DFT results

r2SCAN on HSE06 geometries run on wurtzite gallium(III) nitride, scandium at the gallium position next to a gallium vacancy, charge 0, spin 3/2, about Cs symmetry, nucleus: Ga with 4 N at 1.93 to 1.94 Å, 1.94 Å from the atom with the most spin, mean of 2 alike (remark: the isotropic part lacks core polarization; in a test radical the isotropic part was over 25% off the all-electron value) finished: Fermi contact term for ⁶⁹Ga = -33.2 MHz, b(⁶⁹Ga) (axial hf term, A∥ = a + 2b) = 1.16 MHz